Simulation summary

DFT (PBEsol) gives CaMgO2 [P4/nmm] a volume of 13 Å³ per atom.
TASK gives B4 Ga3 Sb7 [R3m, no. 160] a density of states within about 0.4 eV of the Fermi level of 0.032 states/eV per atom.
PET-OMat-S (machine-learned potential) predicts that Al1 Ca1 Li1 [P-62m, no. 189] (remark: doubtful: it relaxed to a cell whose proportions differ from the given one's by over 8%) has a shear modulus (Hill average) of 9.00 GPa, a Young's modulus (Hill average) of 24.39 GPa, an elastic constant C11 of 38.36 GPa, an elastic constant C12 of 29.07 GPa, an elastic constant C13 of 22.80 GPa and an elastic constant C33 of 30.42 GPa.
r2SCAN meta-GGA predicts that As3 Ga1 In3 P1 [R3m, no. 160] (remark: without LO-TO splitting) has a highest zone-center phonon of 322 cm⁻¹.